Relaxed structures from a DFT study of Cu at the coincidence interface of Ir(111) with TiN(001)

They can include metastable forms and reference structures, such as a clean host or a free molecule. Learned potentials proposed many of the starting structures, and made any amorphous part.

A periodic cell (CuIr95N44Ti44), relaxed in r2SCAN with the first 38 atoms held:
184
Lattice="-2.7187 9.4178 0 -10.8748 0 0 0.2571 1.3973 22.3014" pbc="T T T"
N -5.937 3.401 18.472
N -7.629 5.966 18.516
N -6.96 10.257 18.512
N -11.836 6.86 18.606
N -2.69 9.404 18.612
N -8.371 1.734 18.723
N -9.361 8.602 18.7
Ti -6.284 1.342 18.767
Ti -10.405 1.964 18.813
N -1.811 2.458 18.809
Ti -3.92 2.897 18.772
Ti -7.946 3.894 18.773
N -10.057 4.355 18.791
Ti -1.383 4.905 18.84
N -3.48 5.051 18.765
Ti -5.589 5.459 18.767
Ti -9.641 6.406 18.839
Ti -3.129 7.415 18.84
N -5.197 7.61 18.753
Ti -7.311 8.134 18.844
Ti -11.398 8.884 18.81
Ti -4.929 9.83 18.854
Ir -3.888 4.589 20.838
Ir -7.953 2.192 20.867
Ir -2.466 2.212 20.887
Ir -9.377 4.56 20.905
Ir -5.247 6.966 20.889
Ir -9.305 9.245 20.907
Ir -5.199 2.216 21.119
Ir -6.604 4.586 21.119
Ir -7.972 6.931 21.127
Ir -6.56 9.273 21.144
Ir -10.712 6.916 21.18
Ir -2.5 6.92 21.243
Ir -12.048 9.262 21.243
Ir -3.856 9.263 21.194
Ir -10.679 2.202 21.27
Ir -1.155 4.558 21.277
Ir -8.27 2.347 0.949
Ir -9.623 9.404 0.931
Ir -5.513 2.379 0.98
Ir -2.815 2.356 1.037
Ir -9.619 4.705 1.037
Ir -6.87 4.721 0.994
Ir -4.18 4.724 1.014
Ir -8.247 7.063 1.025
Ir -5.517 7.092 1.041
Ir -6.876 9.465 1.019
Ir -10.944 2.372 1.129
Ir -1.43 4.705 1.142
Ir -10.963 7.084 1.102
Ir -2.792 7.057 1.134
Ir -12.311 9.444 1.11
Ir -4.162 9.425 1.093
Ir -6.888 1.577 3.208
Ir -4.188 1.581 3.24
Ir -8.232 3.929 3.22
Ir -5.538 3.927 3.218
Ir -6.89 6.285 3.219
Ir -8.254 8.647 3.205
Ir -9.577 1.588 3.296
Ir -1.449 1.576 3.269
Ir -10.933 3.939 3.315
Ir -2.828 3.924 3.265
Ir -12.296 6.287 3.301
Ir -9.588 6.294 3.267
Ir -4.188 6.272 3.264
Ir -5.545 8.637 3.254
Ir -2.794 8.639 3.283
Ir -10.944 8.654 3.279
Ir -2.815 0.789 5.434
Ir -4.165 7.833 5.44
Ir -8.23 0.798 5.524
Ir -5.556 0.804 5.465
Ir -0.073 0.8 5.474
Ir -6.893 3.148 5.488
Ir -4.186 3.147 5.456
Ir -9.583 3.155 5.526
Ir -1.451 3.158 5.469
Ir -10.947 5.515 5.531
Ir -8.252 5.495 5.498
Ir -5.554 5.494 5.455
Ir -2.799 5.497 5.454
Ir -12.304 7.863 5.503
Ir -9.605 7.855 5.509
Ir -6.917 7.859 5.455
Ir -2.802 2.351 7.622
Cu -4.16 4.726 7.598
Ir -5.548 7.085 7.609
Ir -2.812 7.076 7.638
Ir -6.901 9.449 7.613
Ir -4.174 9.407 7.613
Ir -10.962 2.368 7.662
Ir -5.535 2.372 7.681
Ir -6.91 4.705 7.694
Ir -1.436 4.716 7.661
Ir -8.253 7.058 7.708
Ir -12.322 9.424 7.707
Ir -8.216 2.353 7.829
Ir -9.582 4.728 7.807
Ir -10.953 7.101 7.807
Ir -9.598 9.428 7.766
Ir -4.153 1.562 9.826
Ir -1.439 1.56 9.832
Ir -2.813 3.928 9.833
Ir -5.452 3.952 9.824
Ir -4.202 6.249 9.806
Ir -5.568 8.634 9.804
Ir -9.661 1.532 9.909
Ir -11.022 3.886 9.873
Ir -6.859 6.278 9.856
Ir -1.554 6.252 9.864
Ir -8.23 8.625 9.901
Ir -2.889 8.628 9.864
Ir -6.84 1.53 10.185
Ir -8.263 3.878 10.24
Ir -9.653 6.264 10.241
Ir -11.061 8.623 10.188
Ti -1.744 2.688 12.099
Ti -3.426 5.133 12.133
Ti -5.11 7.56 12.07
Ti -5.855 3.337 12.234
Ti -6.794 10.092 12.248
N -6.329 1.285 12.312
Ti -8.469 1.73 12.275
Ti -10.193 4.257 12.292
Ti -7.616 5.986 12.285
Ti -11.912 6.871 12.287
Ti -9.367 8.557 12.261
N -11.467 8.956 12.332
Ti -2.792 9.55 12.277
N -8.04 3.851 12.363
N -9.741 6.402 12.37
N -3.807 3.005 12.547
N -5.51 5.537 12.549
N -7.217 8.055 12.512
N -4.799 9.822 12.534
N -10.56 2.2 12.562
N -1.371 4.706 12.592
N -3.086 7.228 12.566
Ti -6.304 1.272 14.431
N -8.405 1.705 14.446
N -5.921 3.399 14.424
N -7.645 5.964 14.442
N -9.38 8.551 14.431
N -6.903 10.247 14.427
Ti -10.528 2.125 14.537
Ti -3.764 2.943 14.458
Ti -8.053 3.851 14.451
N -10.131 4.287 14.52
Ti -1.356 4.738 14.54
Ti -5.517 5.508 14.466
Ti -9.756 6.415 14.462
N -11.857 6.843 14.469
Ti -3.091 7.308 14.494
Ti -7.257 8.105 14.461
Ti -11.489 8.968 14.473
N -2.709 9.414 14.465
Ti -4.802 9.835 14.495
N -1.733 2.552 14.589
N -3.444 5.113 14.579
N -5.165 7.679 14.554
Ti -5.922 3.378 16.538
N -6.306 1.272 16.566
Ti -8.389 1.694 16.575
N -3.818 2.976 16.632
N -8.034 3.835 16.576
N -5.537 5.549 16.63
Ti -7.66 6.026 16.575
N -9.741 6.425 16.604
Ti -11.823 6.878 16.609
N -7.277 8.111 16.629
Ti -9.37 8.586 16.564
N -11.466 8.988 16.608
Ti -2.726 9.408 16.619
Ti -6.911 10.203 16.576
N -10.506 2.147 16.698
Ti -1.723 2.56 16.742
Ti -10.132 4.255 16.68
N -1.345 4.683 16.719
Ti -3.445 5.13 16.684
N -3.091 7.256 16.678
Ti -5.183 7.666 16.658
N -4.819 9.81 16.669

A periodic cell (CuIr95N44Ti44), relaxed in r2SCAN with the first 38 atoms held:
184
Lattice="-2.7187 9.4178 0 -10.8748 0 0 0.2571 1.3973 22.3014" pbc="T T T"
N -5.937 3.401 18.472
N -7.629 5.966 18.516
N -6.96 10.257 18.512
N -11.836 6.86 18.606
N -2.69 9.404 18.612
N -8.371 1.734 18.723
N -9.361 8.602 18.7
Ti -6.284 1.342 18.767
Ti -10.405 1.964 18.813
N -1.811 2.458 18.809
Ti -3.92 2.897 18.772
Ti -7.946 3.894 18.773
N -10.057 4.355 18.791
Ti -1.383 4.905 18.84
N -3.48 5.051 18.765
Ti -5.589 5.459 18.767
Ti -9.641 6.406 18.839
Ti -3.129 7.415 18.84
N -5.197 7.61 18.753
Ti -7.311 8.134 18.844
Ti -11.398 8.884 18.81
Ti -4.929 9.83 18.854
Ir -3.888 4.589 20.838
Ir -7.953 2.192 20.867
Ir -2.466 2.212 20.887
Ir -9.377 4.56 20.905
Ir -5.247 6.966 20.889
Ir -9.305 9.245 20.907
Ir -5.199 2.216 21.119
Ir -6.604 4.586 21.119
Ir -7.972 6.931 21.127
Ir -6.56 9.273 21.144
Ir -10.712 6.916 21.18
Ir -2.5 6.92 21.243
Ir -12.048 9.262 21.243
Ir -3.856 9.263 21.194
Ir -10.679 2.202 21.27
Ir -1.155 4.558 21.277
Ir -9.625 9.404 0.928
Ir -8.266 2.345 0.964
Ir -5.515 2.377 0.981
Ir -2.818 2.352 1.039
Ir -9.624 4.699 1.033
Ir -6.876 4.725 1.007
Ir -4.183 4.722 1.008
Ir -8.256 7.064 1.012
Ir -5.52 7.089 1.038
Ir -6.878 9.456 1.014
Ir -10.952 2.363 1.138
Ir -1.434 4.705 1.143
Ir -10.96 7.083 1.094
Ir -2.794 7.055 1.134
Ir -12.312 9.439 1.111
Ir -4.165 9.422 1.093
Ir -6.889 1.569 3.21
Ir -4.192 1.57 3.242
Ir -8.238 3.926 3.217
Ir -5.541 3.918 3.214
Ir -6.895 6.285 3.219
Ir -8.254 8.642 3.209
Ir -9.575 1.583 3.299
Ir -1.45 1.57 3.268
Ir -10.933 3.936 3.314
Ir -2.83 3.917 3.262
Ir -12.301 6.28 3.301
Ir -9.593 6.288 3.268
Ir -4.191 6.274 3.26
Ir -10.944 8.646 3.281
Ir -5.552 8.637 3.256
Ir -2.795 8.636 3.284
Ir -2.811 0.788 5.439
Ir -5.557 5.487 5.449
Ir -2.804 5.492 5.445
Ir -4.178 7.846 5.439
Ir -8.23 0.786 5.532
Ir -5.556 0.789 5.475
Ir -0.079 0.797 5.476
Ir -9.585 3.142 5.525
Ir -6.905 3.135 5.48
Ir -4.189 3.121 5.454
Ir -1.446 3.144 5.46
Ir -10.944 5.507 5.533
Ir -8.257 5.49 5.497
Ir -6.916 7.85 5.451
Ir -12.306 7.859 5.505
Ir -9.595 7.857 5.518
Ir -2.817 2.355 7.622
Ir -4.178 4.711 7.613
Ir -5.543 7.071 7.607
Ir -2.819 7.057 7.639
Cu -6.915 9.433 7.583
Ir -4.156 9.4 7.613
Ir -10.967 2.369 7.658
Ir -5.55 2.373 7.678
Ir -6.897 4.696 7.685
Ir -1.459 4.707 7.657
Ir -8.259 7.042 7.717
Ir -12.322 9.419 7.714
Ir -8.222 2.356 7.82
Ir -9.581 4.721 7.814
Ir -10.956 7.065 7.81
Ir -9.623 9.413 7.781
Ir -4.163 1.5 9.789
Ir -1.472 1.562 9.827
Ir -5.498 3.931 9.85
Ir -2.813 3.918 9.847
Ir -4.193 6.264 9.82
Ir -5.615 8.641 9.758
Ir -9.674 1.529 9.909
Ir -11.038 3.88 9.874
Ir -6.869 6.281 9.859
Ir -1.549 6.25 9.872
Ir -8.217 8.631 9.88
Ir -2.902 8.619 9.866
Ir -6.83 1.516 10.166
Ir -8.268 3.878 10.24
Ir -9.669 6.251 10.248
Ir -11.079 8.615 10.186
Ti -5.114 7.591 12.039
Ti -1.732 2.68 12.134
Ti -3.433 5.138 12.12
Ti -9.362 8.571 12.233
N -6.327 1.294 12.311
Ti -8.466 1.732 12.27
Ti -5.85 3.338 12.274
Ti -10.19 4.258 12.285
Ti -7.614 5.999 12.285
Ti -11.912 6.872 12.291
N -11.466 8.959 12.33
Ti -2.791 9.547 12.286
Ti -6.798 10.136 12.305
N -8.041 3.857 12.364
N -9.734 6.41 12.37
N -7.224 8.089 12.501
N -4.802 9.819 12.524
N -10.554 2.201 12.559
N -3.808 3.001 12.551
N -1.369 4.715 12.598
N -5.506 5.558 12.553
N -3.08 7.232 12.569
Ti -6.308 1.264 14.439
N -8.405 1.709 14.445
N -5.92 3.41 14.427
N -7.643 5.972 14.439
N -9.382 8.556 14.426
N -6.902 10.259 14.431
Ti -10.526 2.125 14.536
Ti -3.757 2.966 14.473
Ti -8.056 3.863 14.45
N -10.129 4.293 14.521
Ti -1.349 4.745 14.539
Ti -5.519 5.52 14.464
Ti -9.752 6.428 14.456
N -11.856 6.849 14.472
Ti -3.095 7.313 14.492
Ti -7.251 8.1 14.464
Ti -11.488 8.968 14.472
N -2.707 9.417 14.466
Ti -4.801 9.841 14.503
N -1.73 2.557 14.583
N -3.443 5.117 14.585
N -5.166 7.688 14.559
Ti -5.925 3.381 16.536
N -6.307 1.276 16.57
Ti -8.388 1.697 16.574
N -3.818 2.981 16.633
N -8.034 3.837 16.575
N -5.536 5.553 16.631
Ti -7.663 6.032 16.574
N -9.741 6.428 16.603
Ti -11.821 6.879 16.611
N -7.278 8.115 16.628
Ti -9.368 8.592 16.564
N -11.465 8.99 16.608
Ti -2.728 9.409 16.617
Ti -6.913 10.204 16.567
N -10.505 2.15 16.697
Ti -1.722 2.565 16.743
Ti -10.131 4.256 16.682
N -1.343 4.685 16.72
Ti -3.445 5.137 16.688
N -3.091 7.258 16.68
Ti -5.183 7.669 16.661
N -4.818 9.813 16.669

A periodic cell (CuIr95N44Ti44), relaxed in r2SCAN with the first 38 atoms held:
184
Lattice="-2.7187 9.4178 0 -10.8748 0 0 0.2571 1.3973 22.3014" pbc="T T T"
N -5.937 3.401 18.472
N -7.629 5.966 18.516
N -6.96 10.257 18.512
N -11.836 6.86 18.606
N -2.69 9.404 18.612
N -8.371 1.734 18.723
N -9.361 8.602 18.7
Ti -6.284 1.342 18.767
Ti -10.405 1.964 18.813
N -1.811 2.458 18.809
Ti -3.92 2.897 18.772
Ti -7.946 3.894 18.773
N -10.057 4.355 18.791
Ti -1.383 4.905 18.84
N -3.48 5.051 18.765
Ti -5.589 5.459 18.767
Ti -9.641 6.406 18.839
Ti -3.129 7.415 18.84
N -5.197 7.61 18.753
Ti -7.311 8.134 18.844
Ti -11.398 8.884 18.81
Ti -4.929 9.83 18.854
Ir -3.888 4.589 20.838
Ir -7.953 2.192 20.867
Ir -2.466 2.212 20.887
Ir -9.377 4.56 20.905
Ir -5.247 6.966 20.889
Ir -9.305 9.245 20.907
Ir -5.199 2.216 21.119
Ir -6.604 4.586 21.119
Ir -7.972 6.931 21.127
Ir -6.56 9.273 21.144
Ir -10.712 6.916 21.18
Ir -2.5 6.92 21.243
Ir -12.048 9.262 21.243
Ir -3.856 9.263 21.194
Ir -10.679 2.202 21.27
Ir -1.155 4.558 21.277
Ir -8.274 2.343 0.945
Ir -9.617 9.408 0.949
Ir -5.517 2.384 0.994
Ir -2.817 2.356 1.04
Ir -9.62 4.705 1.039
Ir -6.872 4.72 0.995
Ir -4.182 4.724 1.006
Ir -8.254 7.064 1.012
Ir -5.519 7.09 1.046
Ir -6.874 9.459 1.007
Ir -10.946 2.371 1.129
Ir -1.433 4.706 1.143
Ir -10.957 7.084 1.091
Ir -2.791 7.056 1.135
Ir -12.317 9.438 1.12
Ir -4.165 9.423 1.093
Ir -6.89 1.576 3.206
Ir -4.19 1.573 3.237
Ir -8.236 3.927 3.223
Ir -5.539 3.929 3.223
Ir -6.893 6.285 3.219
Ir -8.252 8.643 3.208
Ir -9.575 1.589 3.298
Ir -1.452 1.571 3.268
Ir -10.933 3.936 3.314
Ir -2.827 3.923 3.264
Ir -12.299 6.285 3.301
Ir -9.587 6.292 3.268
Ir -4.192 6.276 3.263
Ir -10.942 8.649 3.281
Ir -5.548 8.634 3.258
Ir -2.793 8.64 3.284
Ir -2.815 0.771 5.441
Ir -4.164 7.846 5.443
Ir -8.232 0.788 5.524
Ir -5.556 0.796 5.468
Ir -0.075 0.794 5.475
Ir -6.903 3.141 5.482
Ir -4.187 3.139 5.451
Ir -1.443 3.148 5.46
Ir -9.582 3.151 5.527
Ir -10.942 5.51 5.532
Ir -8.243 5.498 5.504
Ir -5.552 5.493 5.452
Ir -2.81 5.499 5.451
Ir -12.309 7.866 5.504
Ir -9.6 7.854 5.516
Ir -6.915 7.853 5.464
Ir -2.81 2.35 7.619
Ir -4.168 4.714 7.616
Cu -5.538 7.079 7.587
Ir -2.796 7.058 7.636
Ir -4.179 9.414 7.622
Ir -6.909 9.451 7.624
Ir -10.966 2.36 7.662
Ir -5.539 2.37 7.674
Ir -6.897 4.695 7.698
Ir -1.451 4.712 7.656
Ir -8.269 7.054 7.719
Ir -12.321 9.433 7.71
Ir -8.217 2.363 7.816
Ir -9.576 4.712 7.822
Ir -10.957 7.081 7.799
Ir -9.603 9.416 7.773
Ir -4.154 1.559 9.822
Ir -5.491 3.939 9.848
Ir -2.791 3.908 9.834
Ir -6.832 6.295 9.84
Ir -4.221 6.29 9.797
Ir -5.577 8.59 9.796
Ir -2.901 8.623 9.846
Ir -9.663 1.53 9.906
Ir -1.449 1.567 9.854
Ir -11.03 3.886 9.876
Ir -1.54 6.248 9.87
Ir -8.224 8.613 9.906
Ir -6.832 1.531 10.18
Ir -8.27 3.876 10.245
Ir -9.663 6.256 10.244
Ir -11.063 8.624 10.183
Ti -3.439 5.143 12.053
Ti -1.733 2.685 12.157
Ti -7.622 5.988 12.243
Ti -5.121 7.591 12.176
Ti -2.783 9.559 12.24
Ti -6.79 10.092 12.208
N -6.328 1.292 12.314
Ti -8.471 1.738 12.273
Ti -5.842 3.341 12.28
Ti -10.19 4.266 12.282
Ti -11.927 6.871 12.305
Ti -9.37 8.558 12.266
N -11.472 8.957 12.329
N -8.044 3.855 12.365
N -9.74 6.407 12.369
N -3.811 3.014 12.548
N -5.509 5.546 12.545
N -7.231 8.059 12.511
N -4.798 9.829 12.539
N -10.553 2.209 12.567
N -1.376 4.716 12.596
N -3.078 7.224 12.561
Ti -6.305 1.267 14.432
N -8.405 1.708 14.446
N -5.921 3.406 14.426
Ti -8.056 3.865 14.449
N -7.649 5.966 14.44
N -9.382 8.554 14.429
N -6.903 10.251 14.428
Ti -10.524 2.125 14.538
Ti -3.764 2.947 14.464
N -10.131 4.293 14.523
Ti -1.36 4.743 14.539
Ti -5.514 5.509 14.466
Ti -9.752 6.415 14.461
N -11.856 6.846 14.471
Ti -3.087 7.308 14.499
N -5.164 7.685 14.53
Ti -7.264 8.115 14.458
Ti -11.493 8.973 14.471
N -2.709 9.417 14.464
Ti -4.797 9.841 14.491
N -1.732 2.556 14.578
N -3.446 5.116 14.596
Ti -5.924 3.378 16.536
N -6.305 1.274 16.566
Ti -8.391 1.696 16.576
N -3.818 2.977 16.632
N -8.035 3.837 16.574
N -5.538 5.553 16.628
Ti -7.657 6.033 16.576
N -9.741 6.427 16.604
Ti -11.826 6.88 16.609
N -7.277 8.113 16.627
Ti -9.37 8.589 16.562
N -11.467 8.99 16.608
Ti -2.723 9.407 16.622
Ti -6.911 10.204 16.578
N -10.505 2.149 16.698
Ti -1.722 2.562 16.742
Ti -10.131 4.257 16.682
N -1.345 4.684 16.72
Ti -3.447 5.133 16.687
N -3.09 7.259 16.677
Ti -5.184 7.669 16.651
N -4.82 9.813 16.667

A periodic cell (CuIr95N44Ti44), relaxed in r2SCAN with the first 38 atoms held:
184
Lattice="-2.7187 9.4178 0 -10.8748 0 0 0.2571 1.3973 22.3014" pbc="T T T"
N -5.937 3.401 18.472
N -7.629 5.966 18.516
N -6.96 10.257 18.512
N -11.836 6.86 18.606
N -2.69 9.404 18.612
N -8.371 1.734 18.723
N -9.361 8.602 18.7
Ti -6.284 1.342 18.767
Ti -10.405 1.964 18.813
N -1.811 2.458 18.809
Ti -3.92 2.897 18.772
Ti -7.946 3.894 18.773
N -10.057 4.355 18.791
Ti -1.383 4.905 18.84
N -3.48 5.051 18.765
Ti -5.589 5.459 18.767
Ti -9.641 6.406 18.839
Ti -3.129 7.415 18.84
N -5.197 7.61 18.753
Ti -7.311 8.134 18.844
Ti -11.398 8.884 18.81
Ti -4.929 9.83 18.854
Ir -3.888 4.589 20.838
Ir -7.953 2.192 20.867
Ir -2.466 2.212 20.887
Ir -9.377 4.56 20.905
Ir -5.247 6.966 20.889
Ir -9.305 9.245 20.907
Ir -5.199 2.216 21.119
Ir -6.604 4.586 21.119
Ir -7.972 6.931 21.127
Ir -6.56 9.273 21.144
Ir -10.712 6.916 21.18
Ir -2.5 6.92 21.243
Ir -12.048 9.262 21.243
Ir -3.856 9.263 21.194
Ir -10.679 2.202 21.27
Ir -1.155 4.558 21.277
Ir -8.269 2.353 0.949
Ir -9.618 9.414 0.937
Ir -5.509 2.383 0.981
Ir -2.813 2.361 1.047
Ir -6.864 4.722 1.004
Ir -4.179 4.731 1.008
Ir -8.251 7.071 1.012
Ir -6.87 9.464 1.004
Ir -10.94 2.373 1.126
Ir -9.624 4.712 1.051
Ir -1.43 4.71 1.142
Ir -10.955 7.093 1.09
Ir -5.516 7.103 1.052
Ir -2.786 7.061 1.134
Ir -12.308 9.449 1.11
Ir -4.159 9.43 1.092
Ir -6.883 1.583 3.208
Ir -4.184 1.583 3.239
Ir -8.229 3.935 3.22
Ir -5.533 3.933 3.221
Ir -6.891 6.292 3.215
Ir -8.249 8.653 3.207
Ir -9.573 1.594 3.299
Ir -1.449 1.581 3.27
Ir -10.927 3.943 3.315
Ir -2.821 3.924 3.267
Ir -12.295 6.291 3.3
Ir -9.586 6.302 3.265
Ir -4.182 6.279 3.261
Ir -5.542 8.647 3.255
Ir -2.788 8.648 3.284
Ir -10.941 8.657 3.279
Ir -2.811 0.797 5.442
Ir -4.161 7.856 5.434
Ir -8.227 0.802 5.529
Ir -5.542 0.811 5.477
Ir -0.078 0.816 5.484
Ir -6.897 3.149 5.484
Ir -4.184 3.148 5.452
Ir -9.583 3.163 5.527
Ir -1.438 3.156 5.47
Ir -10.938 5.516 5.529
Ir -8.25 5.501 5.495
Ir -5.551 5.504 5.45
Ir -2.796 5.489 5.45
Ir -12.299 7.874 5.503
Ir -9.598 7.867 5.508
Ir -6.911 7.871 5.454
Cu -2.794 2.366 7.6
Ir -4.172 4.727 7.613
Ir -5.535 7.09 7.603
Ir -2.809 7.066 7.632
Ir -4.157 9.416 7.621
Ir -6.894 9.456 7.626
Ir -10.947 2.375 7.672
Ir -5.552 2.378 7.687
Ir -6.889 4.714 7.69
Ir -1.443 4.738 7.651
Ir -8.244 7.077 7.705
Ir -12.316 9.434 7.715
Ir -8.221 2.373 7.807
Ir -9.57 4.752 7.822
Ir -10.95 7.085 7.794
Ir -9.602 9.417 7.791
Ir -4.102 1.581 9.801
Ir -1.446 1.584 9.837
Ir -5.478 3.938 9.845
Ir -2.799 3.888 9.81
Ir -4.186 6.296 9.817
Ir -5.56 8.636 9.808
Ir -9.646 1.545 9.909
Ir -11.035 3.894 9.87
Ir -6.854 6.29 9.858
Ir -1.537 6.26 9.869
Ir -8.224 8.625 9.916
Ir -2.871 8.627 9.854
Ir -6.817 1.534 10.182
Ir -8.248 3.896 10.231
Ir -9.648 6.267 10.248
Ir -11.045 8.64 10.184
Ti -3.428 5.117 12.051
Ti -5.124 7.565 12.123
Ti -1.726 2.672 12.18
Ti -2.792 9.561 12.231
Ti -6.809 10.096 12.203
N -6.321 1.29 12.313
Ti -8.46 1.734 12.28
Ti -5.848 3.342 12.287
Ti -10.184 4.257 12.278
Ti -7.619 5.981 12.275
Ti -11.926 6.866 12.301
Ti -9.368 8.547 12.277
N -11.468 8.95 12.329
N -8.044 3.849 12.363
N -9.74 6.403 12.373
N -3.807 3.003 12.54
N -7.228 8.05 12.51
N -4.801 9.819 12.535
N -10.548 2.197 12.557
N -1.381 4.709 12.587
N -5.504 5.532 12.551
N -3.079 7.219 12.567
Ti -6.302 1.262 14.435
N -8.405 1.703 14.446
N -5.919 3.402 14.426
N -7.646 5.962 14.443
N -9.381 8.55 14.431
N -6.903 10.247 14.426
Ti -10.523 2.12 14.537
Ti -3.768 2.943 14.465
Ti -8.057 3.855 14.457
N -10.132 4.287 14.518
Ti -1.36 4.738 14.537
Ti -5.509 5.506 14.469
Ti -9.756 6.41 14.464
N -11.857 6.841 14.471
Ti -3.091 7.31 14.491
N -5.165 7.679 14.54
Ti -7.261 8.114 14.459
Ti -11.493 8.97 14.47
N -2.71 9.413 14.463
Ti -4.806 9.833 14.484
N -1.731 2.55 14.568
N -3.445 5.11 14.596
Ti -5.923 3.375 16.535
N -6.305 1.271 16.568
Ti -8.39 1.694 16.574
N -3.817 2.974 16.631
N -8.035 3.835 16.576
N -5.537 5.551 16.63
Ti -7.658 6.028 16.575
N -9.742 6.425 16.604
Ti -11.827 6.878 16.609
N -7.277 8.111 16.628
Ti -9.37 8.586 16.56
N -11.468 8.988 16.607
Ti -2.725 9.407 16.622
Ti -6.912 10.203 16.578
N -10.506 2.146 16.697
Ti -1.724 2.558 16.738
Ti -10.132 4.255 16.679
N -1.345 4.682 16.718
Ti -3.445 5.132 16.687
N -3.091 7.257 16.678
Ti -5.183 7.668 16.656
N -4.819 9.811 16.666

A periodic cell (CuIr95N44Ti44), relaxed in r2SCAN with the first 38 atoms held:
184
Lattice="-2.7187 9.4178 0 -10.8748 0 0 0.2571 1.3973 22.3014" pbc="T T T"
N -5.937 3.401 18.472
N -7.629 5.966 18.516
N -6.96 10.257 18.512
N -11.836 6.86 18.606
N -2.69 9.404 18.612
N -8.371 1.734 18.723
N -9.361 8.602 18.7
Ti -6.284 1.342 18.767
Ti -10.405 1.964 18.813
N -1.811 2.458 18.809
Ti -3.92 2.897 18.772
Ti -7.946 3.894 18.773
N -10.057 4.355 18.791
Ti -1.383 4.905 18.84
N -3.48 5.051 18.765
Ti -5.589 5.459 18.767
Ti -9.641 6.406 18.839
Ti -3.129 7.415 18.84
N -5.197 7.61 18.753
Ti -7.311 8.134 18.844
Ti -11.398 8.884 18.81
Ti -4.929 9.83 18.854
Ir -3.888 4.589 20.838
Ir -7.953 2.192 20.867
Ir -2.466 2.212 20.887
Ir -9.377 4.56 20.905
Ir -5.247 6.966 20.889
Ir -9.305 9.245 20.907
Ir -5.199 2.216 21.119
Ir -6.604 4.586 21.119
Ir -7.972 6.931 21.127
Ir -6.56 9.273 21.144
Ir -10.712 6.916 21.18
Ir -2.5 6.92 21.243
Ir -12.048 9.262 21.243
Ir -3.856 9.263 21.194
Ir -10.679 2.202 21.27
Ir -1.155 4.558 21.277
Ir -9.617 9.414 0.935
Ir -8.269 2.353 0.964
Ir -5.502 2.38 0.989
Ir -2.811 2.361 1.04
Ir -9.616 4.714 1.038
Ir -6.865 4.728 0.993
Ir -4.173 4.737 1.023
Ir -8.248 7.071 1.015
Ir -5.514 7.098 1.041
Ir -6.868 9.464 1.005
Ir -10.939 2.377 1.126
Ir -1.423 4.711 1.143
Ir -10.953 7.094 1.092
Ir -2.785 7.063 1.134
Ir -12.305 9.448 1.107
Ir -4.157 9.43 1.098
Ir -6.881 1.585 3.205
Ir -4.182 1.586 3.238
Ir -8.227 3.939 3.22
Ir -5.535 3.934 3.213
Ir -6.887 6.296 3.217
Ir -8.245 8.654 3.207
Ir -9.568 1.595 3.299
Ir -1.441 1.578 3.273
Ir -10.926 3.944 3.315
Ir -2.816 3.927 3.263
Ir -12.29 6.296 3.302
Ir -9.584 6.302 3.267
Ir -4.181 6.284 3.26
Ir -5.538 8.647 3.255
Ir -2.789 8.65 3.286
Ir -10.939 8.661 3.282
Ir -2.816 0.801 5.433
Ir -5.545 5.51 5.447
Ir -2.793 5.51 5.446
Ir -4.159 7.857 5.44
Ir -10.942 0.807 5.484
Ir -8.226 0.807 5.531
Ir -5.547 0.811 5.468
Ir -1.435 3.147 5.468
Ir -9.574 3.161 5.523
Ir -6.895 3.151 5.483
Ir -4.179 3.156 5.451
Ir -10.934 5.524 5.529
Ir -8.244 5.508 5.494
Ir -12.305 7.885 5.512
Ir -9.597 7.868 5.514
Ir -6.9 7.875 5.466
Ir -2.802 2.367 7.621
Ir -4.161 4.733 7.608
Ir -5.53 7.085 7.61
Ir -2.793 7.075 7.64
Cu -4.164 9.424 7.579
Ir -6.905 9.458 7.628
Ir -10.948 2.396 7.655
Ir -5.527 2.384 7.68
Ir -6.883 4.725 7.69
Ir -1.444 4.728 7.654
Ir -8.245 7.061 7.723
Ir -12.295 9.442 7.72
Ir -8.205 2.391 7.828
Ir -9.569 4.732 7.806
Ir -10.943 7.094 7.81
Ir -9.596 9.432 7.777
Ir -1.436 1.525 9.796
Ir -4.13 1.561 9.835
Ir -5.474 3.946 9.849
Ir -2.789 3.94 9.832
Ir -4.179 6.297 9.817
Ir -5.513 8.642 9.773
Ir -2.887 8.671 9.824
Ir -9.659 1.544 9.907
Ir -11.025 3.904 9.872
Ir -6.851 6.29 9.868
Ir -1.522 6.262 9.873
Ir -8.215 8.629 9.918
Ir -6.814 1.546 10.183
Ir -8.252 3.893 10.248
Ir -9.638 6.279 10.235
Ir -11.041 8.638 10.179
Ti -1.747 2.665 12.061
Ti -3.434 5.126 12.106
Ti -5.135 7.564 12.106
N -6.333 1.286 12.317
Ti -8.465 1.715 12.274
Ti -5.846 3.337 12.269
Ti -10.199 4.244 12.287
Ti -7.625 5.98 12.291
Ti -11.916 6.87 12.297
Ti -9.372 8.549 12.272
N -11.471 8.949 12.332
Ti -2.786 9.519 12.315
Ti -6.804 10.101 12.276
N -8.049 3.847 12.368
N -9.744 6.395 12.368
N -10.566 2.184 12.546
N -7.228 8.064 12.494
N -4.8 9.823 12.52
N -3.807 3.002 12.551
N -1.378 4.697 12.596
N -5.51 5.53 12.554
N -3.086 7.231 12.565
Ti -6.306 1.266 14.435
N -8.409 1.701 14.445
N -5.922 3.398 14.428
Ti -8.06 3.847 14.449
N -7.649 5.962 14.44
N -9.382 8.546 14.431
N -6.906 10.246 14.429
Ti -10.535 2.122 14.534
Ti -3.755 2.941 14.466
N -10.135 4.282 14.519
Ti -1.358 4.733 14.533
Ti -5.519 5.505 14.471
Ti -9.759 6.408 14.465
N -11.859 6.838 14.47
Ti -3.096 7.295 14.496
N -5.169 7.676 14.543
Ti -7.262 8.098 14.464
Ti -11.49 8.966 14.478
N -2.712 9.406 14.464
Ti -4.803 9.829 14.498
N -1.733 2.546 14.594
N -3.446 5.11 14.587
Ti -5.924 3.375 16.538
N -6.307 1.271 16.567
Ti -8.391 1.693 16.574
N -3.818 2.976 16.633
N -8.036 3.833 16.576
N -5.538 5.548 16.63
Ti -7.663 6.024 16.573
N -9.743 6.423 16.605
Ti -11.824 6.876 16.61
N -7.279 8.11 16.626
Ti -9.371 8.586 16.561
N -11.467 8.986 16.611
Ti -2.728 9.408 16.611
Ti -6.91 10.198 16.571
N -10.507 2.145 16.697
Ti -1.723 2.56 16.744
Ti -10.134 4.25 16.681
N -1.346 4.68 16.72
Ti -3.446 5.129 16.689
N -3.092 7.254 16.679
Ti -5.185 7.663 16.657
N -4.821 9.808 16.669
